formula	symmetry	functional	result
LiY4Ru3	P4/mmm, #123	r2SCAN meta-GGA	energy width ΔE of the hyperbolic window 0.00 eV; mean imaginary dielectric constant ε₂ due to interband transitions at wavelengths of 800 to 2500 nm 28
Y8NiAl3	P6_3mc, #186	r2SCAN meta-GGA	ΔHf -0.3 eV per atom
K3Bi3SnTe8	R-3m	r²SCAN+rVV10	Bi NQCC (absolute value) 34.7 MHz; highest nuclear quadrupole resonance frequency of bismuth 5.31 MHz; EFG tensor eigenvalue Vzz for Sn 0.25 ×10²¹ V/m²; asymmetry parameter of the electric field gradient at Sn 0.00
Ti3Rh2Pt2	C2/m, #12	r2SCAN meta-GGA	EFG tensor eigenvalue Vzz for Rh 7.83 ×10²¹ V/m²; asymmetry parameter of the electric field gradient at Rh 0.94